Computed values

compound  symmetry  case  functional  remark  surface formation energy [J/m2]
PdIrO4(10-1)  P2/m, #10  -  r2SCAN meta-GGA  -  0.95
Sr2NiMoO6  I4/m  (101) surface  r2SCAN+U  -  1.19
Si2C6H18S(101)  C2/c, #15  -  r2SCAN meta-GGA  -  0.02
ZrW2  Fd-3m  (311) surface  r2SCAN meta-GGA  -  3.11
ScNi4As2(210)  P4_2/mnm, #136  spin polarisation off  r2SCAN meta-GGA  -  1.59
Fe4Ni  I4/m  (210) surface  r2SCAN meta-GGA  -  2.51
La3Th3Si4(122)  Amm2, #38  -  r2SCAN meta-GGA  -  1.11
CrGa4(110)  Pnnm, #58  -  r2SCAN meta-GGA  -  0.82
LiCaAs  Pnma  (102) surface  r2SCAN+rVV10  -  0.96
LiFe2Rh3O8(01-12)  R3m, #160  -  r2SCAN+U  may be polar  1.24
gadolinium molybdate (Gd2Mo3O12)  C2/c, #15  (11-1) surface  r2SCAN+U  -  0.51
D0a Cu3Al(001)  -  -  r2SCAN meta-GGA  -  1.45